Computed values

The Si_In–Mo_In complex in cubic In2O3 (charge +2, spin 1, on the In site with 6 O at a mean 2.19 Å and the In site with 6 O at a mean 2.19 Å, about C1 symmetry, nucleus: In with 6 O at 2.13 to 2.29 Å, 3.34 Å from the atom with the most spin) was studied in PBEsol on HSE06 geometries, where its quadrupole coupling eQVzz/h of ¹¹⁵In equals 118 MHz and its net spin on the atom (in its Voronoi cell) equals 0.019 electrons.